Formula & Symmetry & System & Method & Result \\
\hline
La3Bi2Te & Immm & (010) surface & r²SCAN & E$_{ad}$ (intact H$_2$O, r2SCAN) -0.77 eV \\
orthorhombic Sc$_4$CP$_2$ & Pbam, No. 55 & - & r²SCAN & modulus of rigidity (G) 67 GPa; elastic modulus 165 GPa \\